At the r²SCAN+rVV10 level, O-deficient, Ni-doped monoclinic HfO2 (P21/c), 3.12% of cation sites holding Ni and 1.56% of O sites empty for charge neutrality (0 GPa, Hf31NiO63 quasirandom supercell, single configuration) shows a Born effective charge Z* of Ni (average) of 2.25 e, a Born effective charge Z* of Hf (average) of 5.12 e and a Born effective charge Z* of O (average) of -2.55 e.
According to r²SCAN+rVV10, Ni-doped tetragonal (P42/nmc) HfO2 with Ni on 6.25% of cation sites and compensating vacancies on 3.12% of O sites (0 GPa, Hf30Ni2O62 quasirandom supercell, single configuration) (remark: the tetragonal cell is distorted, and is tetragonal only on average) has a Born effective charge Z* of Ni (average) of 2.14 e, a Born effective charge Z* of Hf (average) of 5.18 e and a Born effective charge Z* of O (average) of -2.58 e.